First-principles data

r2SCAN predicts that Co2NiPtB4 in Cm has a ΔEf of -0.13 eV atom⁻¹. TM predicts that CoIr7Ru4 in C2 (remark: doubtful: it includes the strain energy of another functional's geometry) has a ΔEf of 0.00 eV atom⁻¹. optB88-vdW gives O4PtSn in Cmmm (remark: doubtful: it includes the strain energy of another functional's geometry) a ΔEf of -1.15 eV atom⁻¹. r2SCAN+rVV10 gives Au4Cu2PbTe8Zr in Amm2 a ΔEf of -0.12 eV atom⁻¹. WC predicts that AlCaGa2 in Pnma (remark: doubtful: it includes the strain energy of another functional's geometry) has a ΔEf of -0.43 eV atom⁻¹. PET-OMAD-S (machine-learned potential) gives AgAlLa4Zn2 in C2/m (remark: doubtful: it relaxed to a cell whose proportions differ from the given one's by over 8%) a ΔEf of -0.36 eV atom⁻¹. r2SCAN gives CuNbRu in I4mm a ΔEf of -0.13 eV atom⁻¹. optB88-vdW gives Fe4MnNi4Pd in P4mm (remark: doubtful: it includes the strain energy of another functional's geometry) a ΔEf of 0.00 eV atom⁻¹. r2SCAN+SOC predicts that Nb4VRu in P4/mmm has a ΔEf of -0.14 eV atom⁻¹. PBEsol predicts that LiRuO3 in P21/m has a ΔEf of -1.29 eV atom⁻¹. r2SCAN predicts that In5MgO8 in F-43m has a ΔEf of -1.92 eV atom⁻¹. r2SCAN predicts that Au4In2Sb in R-3m (remark: doubtful: it relaxed to a cell whose proportions differ from the given one's by over 8%) has a ΔEf of -0.09 eV atom⁻¹. HSE06 gives HgK2Se4Sn in I-42m a ΔEf of -0.83 eV atom⁻¹. r2SCAN+rVV10+SOC predicts that OsRh8Ru in P2/m has a ΔEf of 0.01 eV atom⁻¹. HSE06 gives CoV11 in Immm (remark: doubtful: it includes the strain energy of another functional's geometry) a ΔEf of -0.02 eV atom⁻¹. r2SCAN+SOC gives La2PPd6 in R-3m a ΔEf of -0.89 eV atom⁻¹.